Calculated properties

MgO6Si2Sn (space group C2/c), neutral Mg_Sn, vs. pure elements, 60 atoms/cell; MACE-MPA-0 (machine-learned potential); defect formation energy: -2.7 eV
Ba5Se4Te(1 0 0) surface (space group Immm), 9.4 Å slab; HSE06; surface energy: 0.6 J/m²
Ba2PtPd (space group P21/m), (010) surface, 4.6 Å film; LAK (remark: doubtful: it includes the strain energy of another functional's geometry); surface energy: 0.4 J/m²
AuC2K(1 1 0) surface (space group P4/mmm), 9.0 Å slab; HSE06; surface energy: 0.1 J/m²
Ca3InO (space group Pm-3m), Na_Ca, doped with 16.7% sodium; TASK; density of states within about 0.4 eV of the Fermi level: 0.418 states/eV per atom
CuIn3La3Rh2 (space group P-62m); vdW-DF2; calculated band gap: 0.0 eV
Ta2Ti (space group P6_3/mmc); PBEsol; energy of formation: 0.2 eV per atom
MgLaZn (space group P-62m); r²SCAN; calculated band gap: 0.0 eV
Au3Y4Zn (space group P4/mmm); r²SCAN; lattice constant a: 3.591 Å; lattice constant c: 14.22 Å
Y6Al2C (space group Fm-3m); PET-OMat-S (machine-learned potential); volume: 25 Å³ per atom
CuSn2, slab cut parallel to the (001) plane, thickness of about 12 Å, with substitution of the outermost Sn by In; PBEsol; density of states within about 0.2 eV of the Fermi level: 0.506 states/eV per atom
Al2AsGaN2 (space group P1), neutral V_As (site 1 of 2), cell size N_atoms = 24; SCAN; density of states within about 0.4 eV of the Fermi level: 0.118 states/eV per atom